formula & symmetry & case & functional & formation energy per atom [eV/atom] & experimental value \\
\hline
BiGaSe & Pnma, No. 62 & - & r2SCAN+rVV10 & -0.4 & - \\
Nb6Pd7Al16 & Fm-3m, No. 225 & - & r2SCAN+rVV10 & -0.6 & - \\
ScGaO3 & P63cm, No. 185 & - & r2SCAN+rVV10 & -3.0 & - \\
Ac3Al5O12 & Ia-3d, No. 230 & - & hybrid DFT (HSE06) & -3.2 & - \\
Tb3ThN4 & Cmmm, No. 65 & - & DFT (r2SCAN) & -1.9 & - \\
RaRu2Ge2 & Fddd, No. 70 & - & DFT (r2SCAN) & -0.5 & - \\
Cr5SiB2 & I4/mcm, No. 140 & no spin & DFT (r2SCAN) & -0.2 & - \\
Ag16Hg8MnSn7Se32 & Cm & - & r2SCAN+rVV10 & -0.3 & - \\
La5Au2As & Pbam & - & r2SCAN+rVV10 & -0.8 & - \\
Fe5Ir3 & Cmmm, No. 65 & - & DFT (r2SCAN) & -0.2 & - \\
Zn2GeAs4 & Pnma, No. 62 & - & DFT (r2SCAN) & -0.2 & - \\
Mn2Ga2S5 & P-3m1, No. 164 & - & r2SCAN+rVV10 & -0.9 & - \\
BiMg3V16O36 & P1, No. 1 & - & r2SCAN+U & -2.4 & - \\
SrGa2B2O7 & Cmcm & - & DFT (r2SCAN) & -2.6 & - \\
tetragonal LaBiOS2 & - & - & r2SCAN+D4 & -2.0 & - \\
MgSiO3 post-perovskite & - & - & DFT (r2SCAN) & -2.8 & MgSiO3 (enstatite, Pbca): formation enthalpy -1548.9 kJ/mol (298 K) \\